First-principles data

[PBEsol] ordered Sn0.5Si0.25Ge0.25O2 (space group Imm2, no. 44): mean distance from Si to its 6 nearest neighbours = 1.842 Å
[PBEsol] PtPd2NiSi4 (space group Pm, no. 6): mean distance from Si to its 6 nearest neighbours = 2.466 Å
[PBE] ordered Sn0.125Si0.375Ge0.5 (space group Amm2, no. 38): mean distance from Si to its 6 nearest neighbours = 2.748 Å
[PBEsol] SnSiSe4 (space group P21/c): mean distance from Si to its 6 nearest neighbours = 2.513 Å
[r2SCAN] Hf3SiO8 (space group Immm, no. 71): mean distance from Si to its 6 nearest neighbours = 1.842 Å